Calculated properties

r2SCAN+rVV10 predicts that C₁₂H₅Cl₂F₄Hg₂NO₂ (#4) has a mean Bader charge (F) of -0.68 e.
DFT (r2SCAN) gives TiCoGa (P-62m) a mean Bader charge (Ti) of 1.35 e, a mean Bader charge (Co) of -1.03 e and a mean Bader charge (Ga) of -0.32 e.
DFT (r2SCAN) gives Nb4InC2Se (P-6m2) a mean Bader charge (Nb) of 1.37 e, a mean Bader charge (In) of -0.57 e, a mean Bader charge (C) of -1.90 e and a mean Bader charge (Se) of -1.10 e.
DFT (r2SCAN) gives TaPd₆Cu intermetallic (#123) a mean Bader charge (Ta) of 1.68 e, a mean Bader charge (Pd) of -0.32 e and a mean Bader charge (Cu) of 0.24 e.
DFT (r2SCAN) gives Eu(BF₄)₂ (#12) a mean Bader charge (Eu) of 1.80 e, a mean Bader charge (B) of 2.52 e and a mean Bader charge (F) of -0.86 e.
DFT (r2SCAN) gives CaTa3S6 (P63/mcm) a mean Bader charge (Ca) of 1.54 e, a mean Bader charge (Ta) of 1.71 e and a mean Bader charge (S) of -1.11 e.
DFT (r2SCAN) predicts that MgNi3Si6 (R-3m) has a mean Bader charge (Mg) of 1.60 e, a mean Bader charge (Ni) of -1.10 e and a mean Bader charge (Si) of 0.28 e.
DFT (r2SCAN) predicts that CaYNi intermetallic (#63) has a mean Bader charge (Ca) of 1.01 e, a mean Bader charge (Y) of 0.60 e and a mean Bader charge (Ni) of -1.62 e.
DFT (r2SCAN) predicts that LaAsP (P21/c) has a mean Bader charge (La) of 1.66 e, a mean Bader charge (As) of -0.53 e and a mean Bader charge (P) of -1.13 e.
DFT (r2SCAN) gives TaRu₂Zn intermetallic (#123) a mean Bader charge (Ta) of 1.35 e, a mean Bader charge (Ru) of -0.81 e and a mean Bader charge (Zn) of 0.27 e.
r2SCAN+rVV10 predicts that C₃H₈NO₅P (#14) has a mean Bader charge (C) of 0.55 e, a mean Bader charge (H) of 0.35 e, a mean Bader charge (P) of 3.68 e, a mean Bader charge (O) of -1.40 e and a mean Bader charge (N) of -1.14 e.
DFT (r2SCAN) gives skutterudite BaPt₄Ge₁₂ a mean Bader charge (Ba) of 1.28 e, a mean Bader charge (Pt) of -0.96 e and a mean Bader charge (Ge) of 0.21 e.